Formula, Symmetry, System, Theory, Remark, Result
LaPdGaAl2, Imm2, -, BEEF-vdW, -, electronic density of states near the Fermi level (within about 0.2 eV) 0.477 states/eV per atom
Sc2Zr2N3, C2/m, "(001)-oriented surface, 5.4 Å thin film", r²SCAN, -, electronic density of states near the Fermi level (within about 0.2 eV) 0.788 states/eV per atom
LaPt3Al2, Cmcm, "(110)-oriented surface, 19.0 Å thin film", GGA-PBEsol, -, electronic density of states near the Fermi level (within about 0.2 eV) 0.488 states/eV per atom
Nb8Co, I4/mmm, "(100)-oriented surface, 19.2 Å thin film", HISS, -, electronic density of states near the Fermi level (within about 0.2 eV) 0.735 states/eV per atom
Ag3Al4, R-3m, -, TASK, -, electronic density of states near the Fermi level (within about 0.2 eV) 0.271 states/eV per atom
MoPt2SiGe2, Pmc21, "(010) surface, 9.3 Å film", r²SCAN, -, electronic density of states near the Fermi level (within about 0.2 eV) 0.474 states/eV per atom
Co2Pt2Ni5, C2/m, "(001) surface, 10.8 Å film", HSE, -, electronic density of states near the Fermi level (within about 0.2 eV) 0.249 states/eV per atom; spin polarisation near the Fermi level -24.86 %; highest spin moment of any atom 2.377 μ_B
L12 uranium trialuminide, -, "(111)-oriented surface, 12.2 Å thin film", MS-PBEl, not the ground state; doubtful, electronic density of states near the Fermi level (within about 0.2 eV) 1.651 states/eV per atom; spin polarisation near the Fermi level 53.26 %
ZrNi3Zn2, P-3m1, "(10-10) surface, 10.8 Å film", HSEsol, -, electronic density of states near the Fermi level (within about 0.2 eV) 0.429 states/eV per atom
YMn4Si2, Cmmm, -, r²SCAN+rVV10, -, electronic density of states near the Fermi level (within about 0.2 eV) 0.610 states/eV per atom
Ra2AuO3, Immm, -, GGA-PBEsol, -, electronic density of states near the Fermi level (within about 0.2 eV) 0.074 states/eV per atom; Hill shear modulus 33.77 GPa; Hill-averaged Young's modulus 88.93 GPa; VRH Poisson's ratio 0.317; v_L (polycrystal) 3.547 km s⁻¹; isotropic aggregate V_S 1.836 km s⁻¹
Nb3Ru4Cu, I4/mmm, "(100) surface, 6.6 Å film", HISS, -, electronic density of states near the Fermi level (within about 0.2 eV) 0.603 states/eV per atom
BaLa3, -, "(11-20) film, about 11 Å thick, with Ca for the outermost Ba", HSE, -, electronic density of states near the Fermi level (within about 0.2 eV) 1.265 states/eV per atom
MoRh2Al, P4/mmm, "(110) surface, 7.9 Å film", v2-sregTM, -, electronic density of states near the Fermi level (within about 0.2 eV) 0.837 states/eV per atom
Y3AgAl3Ge2, P-62m, "(10-10)-oriented surface, 18.1 Å thin film", HSE, -, electronic density of states near the Fermi level (within about 0.2 eV) 0.334 states/eV per atom
Au2Cu2Sn, P4/mbm, -, GGA-PBEsol, -, electronic density of states near the Fermi level (within about 0.2 eV) 0.238 states/eV per atom
La2AgCu, P4/mmm, "(110)-oriented surface, 7.9 Å thin film", r²SCAN, -, electronic density of states near the Fermi level (within about 0.2 eV) 1.036 states/eV per atom
Ta3Mo, P21/m, "(010)-oriented surface, 9.2 Å thin film", r²SCAN+D3(BJ)+SOC, -, electronic density of states near the Fermi level (within about 0.2 eV) 0.915 states/eV per atom
La2Ru2Ga2C, -, "film with its surfaces parallel to the (100) planes, ca. 13 Å thick, in the ordered crystal's own setting, outermost Ga sites occupied by Al", HSE, -, electronic density of states near the Fermi level (within about 0.2 eV) 0.441 states/eV per atom
TiZn3, P63/mmc, "(0001)-oriented surface, 8.5 Å thin film", HSE, -, electronic density of states near the Fermi level (within about 0.2 eV) 0.464 states/eV per atom
ZrTi4Co, P4/mmm, "(101)-oriented surface, 11.4 Å thin film", GGA-PBEsol, -, electronic density of states near the Fermi level (within about 0.2 eV) 1.128 states/eV per atom; highest spin moment of any atom 0.029 μ_B
CaTl3, Pm-3m, "(111)-oriented surface, 5.5 Å thin film", GGA-PBEsol, doubtful, electronic density of states near the Fermi level (within about 0.2 eV) 0.507 states/eV per atom
AlB2-type TaB2, P6/mmm, "(10-11) surface, 16.6 Å film", v2-sregTM, -, electronic density of states near the Fermi level (within about 0.2 eV) 0.265 states/eV per atom
HfPd2In, -, "(110) film, about 10 Å thick", r²SCAN, -, electronic density of states near the Fermi level (within about 0.2 eV) 0.499 states/eV per atom